Formula, Case, Method, Remark, Result
amorphous InGaO_x (In/Ga = 2/1), "O atom (bonded to 3 In and 1 Ga; 3.65 Å from the defect) at interstitial H (charge +1; as a hydroxyl; nearest metals In at 2.5 Å, Ga at 2.6 Å, In at 2.6 Å, Ga at 2.8 Å and In at 2.8 Å)", r²SCAN, "not checked against measurements; a learned potential made the glass; without the cell's charged background, about 0.2 eV higher per unit of positive charge; with the core hole its sign may differ", "initial-state ΔBE(O 1s) vs. the O mean in the defect-free film 0.55 eV; initial-state contribution to the O 1s binding energy shift, referenced to the same atom with no defect present 0.39 eV"
amorphous Ga-Zn oxide (Ga:Zn = 5:1), "O atom (bonded to 2 Ga and 1 Zn; 2.92 Å from the defect) at an O vacancy holding one H (charge -1; as H on metal; the missing O was bonded to 3 Ga; nearest metals Ga at 1.9 Å, Ga at 2.0 Å, Ga at 2.5 Å, Ga at 2.9 Å and Zn at 3.0 Å)", HSE06 on r2SCAN geometries, such values missed their lab check; a learned potential made the glass; metals trap two of the electrons; includes a lasting rearrangement of the glass, C_Q(¹⁷O) 3.23 MHz
Si(100)-(2×1) with the dangling bond of every dimer atom saturated by one F, "N atom (bonded to 2 C and Hf, and to Si of the surface) of intact adsorbed HfCp(NMe2)3, adsorbate coverage of 0.85 per nm²", r2SCAN+rVV10, "partly dissociated, with a bond stretched by over 18%; at best metastable, as a reacted form is lower", "shortest N–C bond length 1.47 Å; N-C bond length (max) 1.49 Å; N–Hf bond length 2.44 Å; distance from adsorbate N to the bonded surface Si atom 1.85 Å; height along the surface normal, measured from the adsorbate-free slab's topmost heavy atom 0.2 Å"
perovskite LaLuO3, "(111) film at +2% biaxial strain, space group P21/c", DD-PBE0 on r2SCAN+rVV10 geometries, not checked against measurements; 4f levels left out, theoretical VBM–CBM gap 6.94 eV
"OH/H-terminated GaAs(110), with one OH per surface Ga and one H per surface As", "reaction O-H* + TiCl4 → O-TiCl3* + HCl (first ligand exchange), slab model with a 1.35 nm² lateral cell", r2SCAN+rVV10, not checked against measurements, "E_ads before reaction (negative = bound) -1.16 eV; overall reaction energy, from separated reactants to separated products -0.64 eV; reaction energy from separated reactants to separated products, best site found -0.75 eV; reaction energy from separated reactants to adsorbed products, before desorption -0.96 eV; energy required to desorb the gaseous product 0.32 eV"
GaN (gallium nitride), "P_N-V_N complex, charge +3, Cs symmetry, local vibrational mode: the 3rd highest of 3, in a phonon gap", RPBE at r2SCAN's lattice, "its lab check passed, but had no case like this", mode frequency (harmonic) 416 cm⁻¹
a 2-atom Au cluster on α-cristobalite SiO2(101) with 2.4 OSiMe3 and 2.4 OH per nm², unreacted with the surface, r2SCAN+rVV10, this method missed its lab check; may include a change of the surface itself; an atom lies within the surface, ΔE(upright or heaped − flat-lying) 0.42 eV
initially bare Si-Co-Si-trilayer-terminated CoSi2(111) after adsorption of 3.6 Br per nm², "periodic surface cell, 1.10 nm² in area", r2SCAN+rVV10, from a provisional projection, mean ICOHP(Br–Co) for added Br with 1 Co and 1 Si neighbours -1.05 eV; mean Br-Co bond order ICOBI for added Br bonded to 1 Co and 1 Si 0.20; mean Br-Si ICOHP for added Br bonded to 1 Co and 1 Si -4.62 eV; mean bromine–silicon bond order ICOBI for newly added bromine bonded to 1 cobalt and 1 silicon 0.65
conversion of HOCl and SiH(OH)(SiH3)2 to HCl and Si(OH)2(SiH3)2 in an aqueous medium, "1 M undissociated species in pure water, implicit solvent only", ωB97M-V/SMD//B3LYP-D4, checked against only a few measurements, G(products) − G(reactants) at 25 °C -346.2 kJ/mol; electronic energy change of the reaction -354.4 kJ/mol
amorphous InZnO_x (In/Zn = 1/2), "H atom (neighbours Zn at 1.65 Å (which has 4 O), In at 1.85 Å (4 O); nearest O at 2.57 and 2.69 Å) at an O vacancy with one H 2.4 Å away (charge 0; as H on metal; the missing O was bonded to 2 In and 1 Zn; the metals nearest to the vacant site are In at 1.8 Å, Zn at 1.8 Å, In at 2.4 Å, In at 3.1 Å and Zn at 3.7 Å)", LAK on r2SCAN geometries, not checked against measurements; a learned potential made the glass; this form is never the stable one in HSE06, Fermi contact term of the ¹H hyperfine interaction 18.6 MHz; smallest-magnitude eigenvalue of the ¹H hyperfine matrix 16.8 MHz; ¹H A-tensor principal value (middle by absolute value) 17.0 MHz; principal ¹H hyperfine coupling constant of greatest magnitude 21.8 MHz
HF/H3PO4 cleavage of the Si-O bond in Si(OH)2F-OH in water, "with 3 extra water molecules treated explicitly, 1 mol L⁻¹ preassembled etchant, via an associative pathway", ωB97M-V/SMD//B3LYP-D4, this method missed its lab check, "ΔG‡ component at 25 °C from the electronic energy in vacuum -75.9 kJ/mol; solvation part of ΔG_act (continuum model, T = 25 °C) 49.6 kJ/mol; zero-point component ΔE_ZPE of the Gibbs activation energy at 25 °C 11.7 kJ/mol; thermal enthalpy term ΔH‡_therm of the Gibbs energy of activation at 25 °C -5.0 kJ/mol; entropic contribution (−TΔS‡) to the Gibbs free energy of activation at 25 °C 63.6 kJ/mol"
oxygen vacancy in amorphous indium–gallium–zinc oxide (In:Ga:Zn atomic ratio 10:1:1), averaged over samples, DD-PBE0 + transition-state theory with r2SCAN prefactors, a learned potential made the glass; not checked against measurements, "trap-limited defect diffusivity at 100 °C as log10(D in cm²/s), E_F at the CBM, trapping in charge state 0 -19.9; trap-limited defect diffusivity at 200 °C as log10(D in cm²/s), E_F at the CBM, trapping in charge state 0 -16.0; trap-limited defect diffusivity at 300 °C as log10(D in cm²/s), E_F at the CBM, trapping in charge state 0 -13.6; trap-limited defect diffusivity at 400 °C as log10(D in cm²/s), E_F at the CBM, trapping in charge state 0 -11.8"